bare Ru(0001), reaction Ru(EtCp)2 → C14H17Ru* + H* (by C-H scission; Ru(EtCp)2 = bis(ethylcyclopentadienyl)ruthenium) at a full inhibitor layer of 1,3-dimethylimidazol-2-ylidene (bound by IMe → C5H7N2* + ½ H2; 3.8 per nm²), 1.57 nm² cell | rev-vdW-DF2//r2SCAN+rVV10 (remark: not checked against measurements; a higher saddle may lie on the way) | ETS relative to the separated reactants 2.46 eV | energy barrier with respect to the adsorbed state 3.06 eV | ΔETS = ETS(with inhibitor) − ETS(without inhibitor), best site on each surface 4.30 eV